DFT results

With r2SCAN, we obtain for the V_Ta–He complex in TaC (space group Fm-3m) (remark: not checked against measurements) a log₁₀(N_vac/N_host) for a trapped He fraction of 0.5 at T = 100 °C of -67.5, a log₁₀(N_vac/N_host) for a trapped He fraction of 0.5 at T = 400 °C of -37.5 and a log₁₀(N_vac/N_host) for a trapped He fraction of 0.5 at T = 800 °C of -23.6.
With RPBE on rescaled r2SCAN geometries, we obtain for the V_N–He complex in MoN (space group Pnma) (remark: not checked against measurements) a log₁₀(N_vac/N_host) for a trapped He fraction of 0.5 at T = 100 °C of -14.7, a log₁₀(N_vac/N_host) for a trapped He fraction of 0.5 at T = 400 °C of -8.6 and a log₁₀(N_vac/N_host) for a trapped He fraction of 0.5 at T = 800 °C of -5.8.